{"formula": "scandium(III) sulfide (Sc2S3)", "sg": "P-1, triclinic", "case": "native S interstitial, in the growth environment that most promotes this defect", "xc": "r²SCAN with HSE06 band edges", "remark": "further charges may be stable", "E_form (E_F at midgap) [eV]": 1.35}
{"formula": "Bi6 Mg1 O16 S2", "sg": "C2, monoclinic", "case": "Mg-on-Bi antisite defect, 4c position, (x, y, z) = (0.02, 0, 0.69), growth chemical potentials minimizing the defect's E_form", "xc": "r²SCAN with HSE06 band edges", "remark": "further charges may be stable", "E_form (E_F at midgap) [eV]": 0.85}
{"formula": "perovskite lanthanum yttrium oxide", "case": "Zr substituting for Y, in the growth environment that most promotes this defect", "xc": "r²SCAN with HSE06 band edges", "remark": "further charges may be stable", "E_form (E_F at midgap) [eV]": -1.25}
{"formula": "As4 Si2 Sr3", "sg": "C2/c, monoclinic", "case": "Sn substituting for As, 8f (0.25, 0.2, 0.28), growth conditions giving the lowest defect formation energy", "xc": "r²SCAN+rVV10 with HSE06 band edges", "E_form (E_F at midgap) [eV]": 1.32}
{"formula": "orthorhombic LaGaO3", "sg": "Pnma", "case": "Cl on O's site, site 4c at -0.01 0.25 0.93, in the growth that favours it most", "xc": "r²SCAN with HSE06 band edges", "remark": "further charges may be stable", "E_form (E_F at midgap) [eV]": 2.61}
{"formula": "ordoñezite (zinc antimonate)", "case": "Al substituting for Zn, in the growth environment that most promotes this defect", "xc": "r²SCAN with HSE06 band edges", "E_form (E_F at midgap) [eV]": -1.29}
{"formula": "Cu1 F1 Se1 Sr1", "sg": "P4/nmm, tetragonal", "case": "vacant Cu site, in the growth environment that most promotes this defect", "xc": "r²SCAN with HSE06 band edges", "E_form (E_F at midgap) [eV]": -0.63}
{"formula": "O8 Sn1 Sr1 V2", "sg": "C2/c, monoclinic", "case": "La substituting for Sr, in the growth environment that most promotes this defect", "xc": "r²SCAN with HSE06 band edges", "remark": "further charges may be stable", "E_form (E_F at midgap) [eV]": -0.21}
{"formula": "Be1 Li1 N1", "sg": "P21/c, monoclinic", "case": "Cu substituting for Be, in the growth environment that most promotes this defect", "xc": "r²SCAN with HSE06 band edges", "E_form (E_F at midgap) [eV]": 2.40}
{"formula": "kesterite-type copper zinc germanium sulfide", "case": "Zn-on-Cu antisite defect, Wyckoff site 2a, (x, y, z) = (0, 0, 0), atomic chemical potentials minimizing the defect formation energy", "xc": "r²SCAN with HSE06 band edges", "remark": "further charges may be stable", "E_form (E_F at midgap) [eV]": 0.62}
{"formula": "ordered Mg0.5Cd0.5SiP2", "sg": "I-4, tetragonal", "case": "Al substituting for Mg, in the growth environment that most promotes this defect", "xc": "r²SCAN with HSE06 band edges", "E_form (E_F at midgap) [eV]": 0.12}
{"formula": "chalcopyrite-type CuPN2", "case": "H at an interstitial site, atomic chemical potentials pinned by the products of host decomposition", "xc": "r²SCAN with HSE06 band edges", "remark": "further charges may be stable", "E_form (E_F at midgap) [eV]": 2.38}